Computed values

Q: What does DFT (PBEsol) give for aluminium arsenate [Cmmm]?
A: The bulk modulus B is 221 GPa.
As measured, AlAsO4 (trigonal, P3121) has a bulk modulus of 36 GPa.

Q: What does PET-MAD-S 1.6 (machine-learned potential) give for Cu₂GeS₂Se [Imm2]?
A: The bulk modulus B is 71 GPa.

Task: estimate the PET-OMAD-S (machine-learned potential) result for Cd₂Si (cadmium silicide) [Fm3̄m].
Answer: bulk modulus B 64 GPa

Q: What does DFT (PBEsol) give for intermetallic RuNi₇ [Fm3̄m]?
A: The bulk modulus B is 239 GPa.

Task: estimate the hybrid DFT (HSE06) result for intermetallic ZrRuCoAl [F4̄3m].
Answer: bulk modulus B 199 GPa

Task: estimate the DFT (r2SCAN) result for ordered CdCuAs₀.₇₅P₀.₂₅ [I4mm].
Answer: bulk modulus B 87 GPa

Task: estimate the MACE-MPA-0 (machine-learned potential) result for Y₂CuO₂ (yttrium copper oxide) [I4/mmm].
Answer: bulk modulus B 49 GPa

Task: estimate the PET-MAD-S 1.6 (machine-learned potential) result for Zr₃WIn₂C₂ (zirconium tungsten indium carbide) [P3m1].
Answer: bulk modulus B 119 GPa

Task: estimate the PET-MAD-S 1.6 (machine-learned potential) result for Cu₂CdPbS₄ (copper cadmium lead sulfide) [I4̄2m].
Answer: bulk modulus B 67 GPa

Q: What does PET-MAD-S 1.6+D3(BJ) (machine-learned potential) give for CsRb₂LuI₆ (cesium rubidium lutetium iodide) [R3]?
A: The bulk modulus B is 10 GPa.

Q: What does PET-OMAD-S (machine-learned potential) give for CuAl₂AsS₂ [I4̄m2]?
A: The bulk modulus B is 81 GPa.

Q: What does MACE-MPA-0 (machine-learned potential) give for LiFeZr₂O₆ (lithium iron zirconium oxide) [R3]?
A: The bulk modulus B is 128 GPa.